DFT results

Ag2AuIn [P-3m1], neutral Au-site vacancy, supercell size: 36 atoms, reference: pure elements
functional: r2SCAN+SOC
formation energy E_f: 0.85 eV

Sc2YZn [P4/mmm], neutral antisite Y on the Zn sublattice, supercell size: 32 atoms, reference: pure elements
functional: HSE06
remark: doubtful: it includes the strain energy of another functional's geometry
formation energy E_f: 1.94 eV

Hg6SSe5 [Cm], neutral Hg-site vacancy (site 2 of 6), supercell size: 24 atoms, reference: pure elements
functional: r2SCAN
remark: doubtful: it includes the strain energy of another functional's geometry
formation energy E_f: 1.80 eV

Ge3Ru4V [I4/mmm], neutral antisite vanadium on the Ru sublattice, supercell size: 32 atoms, reference: pure elements
functional: GAM
remark: doubtful: it includes the strain energy of another functional's geometry
formation energy E_f: 0.37 eV

Mo2Se8VW [Pmm2], neutral interstitial H atom, supercell size: 24 atoms, reference: pure elements
functional: optB88-vdW
formation energy E_f: -0.10 eV

GeHf3O8 [P2/m], neutral Hf-site vacancy (site 2 of 2), supercell size: 24 atoms, reference: pure elements
functional: r2SCAN+rVV10
remark: doubtful: it includes the strain energy of another functional's geometry
formation energy E_f: 17.97 eV

Ag9Al2Sn [P4/mmm], neutral interstitial C atom, supercell size: 24 atoms, reference: pure elements
functional: HSE06
remark: doubtful: it includes the strain energy of another functional's geometry
formation energy E_f: 3.15 eV

Nb2Pt9Au [P4/mmm], neutral Au-on-Nb antisite, 24-atom cell, from the pure elements
functional: HSE06
remark: doubtful: it includes the strain energy of another functional's geometry
formation energy E_f: 3.80 eV

N2SiZn [R3m], neutral Si self-interstitial, supercell size: 28 atoms, reference: pure elements
functional: PBEsol+D3(BJ)
remark: doubtful: it includes the strain energy of another functional's geometry
formation energy E_f: 3.04 eV

NbRu6Ta2Ti3 [I4mm], neutral Ti-site vacancy (site 3 of 3), supercell size: 24 atoms, reference: pure elements
functional: PBEsol
formation energy E_f: 2.06 eV

Al11FeLa [P-1], neutral La self-interstitial, supercell size: 26 atoms, reference: pure elements
functional: r2SCAN+SOC
remark: doubtful: it includes the strain energy of another functional's geometry
formation energy E_f: 4.68 eV

Pd5Zr3 [P4/mmm], neutral antisite Zr on the Pd sublattice (site 2 of 3), supercell of 32 atoms, under zirconium-rich conditions
functional: PBEsol
formation energy E_f: 0.99 eV